Simulation summary

## TiMoSi3C5 (P3m1, #156), biaxially strained by +2% in the (0001) plane
LDA+SOC results
DOS within ~0.2 eV of EF: 0.337 states/eV per atom